Simulation summary

Calculations on acetone adsorbed on bare W(110) (1.13 nm² cell, gas at 10 Pa) with transition-state theory on optB88-vdW//r2SCAN+rVV10 (remark: not checked against measurements; the adsorbed molecule has a nearly broken bond) yield a log10 θeq of the intact molecule at 250 °C, neglecting reactions of 0.0.
Calculations on surface-bound SiH on the (111) facet of nickel (lateral cell area: 0.85 nm²) with rev-vdW-DF2 (remark: not checked against measurements; at best metastable in rev-vdW-DF2) yield an average formation energy per adsorbate with respect to SiH4 and H2 gases, 15.3 adsorbates/nm² of -0.71 eV.
Calculations on MoCl5 adsorbed on a full inhibitor layer of butanal (bound by butanal → C4H7O* + ½ H2; 5.6 per nm²) on bare TiN(100) (1.78 nm² cell) with rev-vdW-DF2//r2SCAN+rVV10 (remark: not checked against measurements; the adsorbed precursor is ionized, so this holds only at about one per cell) yield a molecular ΔE_ads (negative for binding) of -1.06 eV.
With harmonic transition-state theory on rev-vdW-DF2, we obtain for cyclo[C(CH2CH3)(SiI2)CHCHCHCH]* → cyclo[C(CH2CH3)(SiI)CHCHCHCH]* + I* on Si-terminated IrSi(011) (b < a < c) (remark: this method missed its lab check on barriers) a 200 °C forward rate constant, log10(k/s⁻¹) of 11.0, a 300 °C forward rate constant, log10(k/s⁻¹) of 11.2, a 400 °C forward rate constant, log10(k/s⁻¹) of 11.4 and a common logarithm of the rate constant of the back reaction in s⁻¹ per site, at 300 °C and unit coverages of 10.1.
Calculations on the gas-phase reaction ZnEt2(OMe2) → ZnEt2 + Me2O with ωB97M(2)//PBE0-D3(BJ) (remark: not checked against measurements; a ligand is only loosely held) yield a BDE_298 of 28.6 kJ mol⁻¹.
Calculations on a (001) superlattice composed of the perovskites SrTiO3 and LaAlO3 (alternating layers 2 and 2 cation planes thick, mechanically free) with PBEsol (remark: not checked against measurements) yield a total energy relative to the perovskite end members (0.5 SrTiO3 + 0.5 LaAlO3) of 35.7 meV per formula unit.
Calculations on the elementary step AlH(CH3)2Cl* + Ti(CH3)Cl2* → Al(CH3)2Cl* + TiH(CH3)Cl2* on Al-terminated Al3Ti(110) with harmonic transition-state theory on RPBE//rev-vdW-DF2 (remark: the program warned about an electronic state; only an estimate, as no saddle converged) yield a log10 k_fwd (s⁻¹ per site, unit coverages) at 200 °C of -0.8, a log10 k_fwd (s⁻¹ per site, unit coverages) at 300 °C of 1.5 and a log10 k_fwd (s⁻¹ per site, unit coverages) at 400 °C of 3.1.
Calculations on scandium-doped wurtzite AlN (8.33% of cation sites) ((0001) thin film under -1% biaxial strain, one quasirandom Al44Sc4N48 supercell, monodomain state) with r2SCAN (remark: not checked against measurements) yield an elastic tensor component C11 of 394 GPa, an elastic tensor component C12 of 154 GPa, an elastic tensor component C13 of 118 GPa, an elastic tensor component C33 of 358 GPa and an elastic tensor component C44 of 112 GPa.